wurtzite GaN with 8.33% Y on the cation sublattice, (0001) film with εxx = εyy = 0% in the film plane, one Ga44Y4N48 SQS supercell, all dipoles reversed together via the layered hexagonal structure; r2SCAN+rVV10 (remark: this method missed its lab check; real films switch at far lower fields); intrinsic coercive field from the maximum slope of the switching path, forward 41.4 MV/cm; intrinsic coercive field from max. dE/dP along the path, backward switching 41.5 MV/cm
polar orthorhombic (Pca21) Hf0.5Zr0.5O2 with Sc on 12.5% of the cation sites and Nb on 12.5% of the cation sites, no applied stress, one quasirandom Hf12Zr12Sc4Nb4O64 supercell, single-domain homogeneous reversal by way of the T phase (P4_2/nmc); r2SCAN+rVV10 (remark: this method missed its lab check; real films switch at far lower fields); intrinsic coercive field from the maximum slope of the switching path, forward 11.9 MV/cm; intrinsic coercive field from max. dE/dP along the path, backward switching 12.8 MV/cm